Simulation summary

Q: What does GGA-PBE give for TeCrO₆ (Pm) (remark: doubtful)?
A: The directionally averaged hole effective mass (harmonic mean) is 6.991 m₀.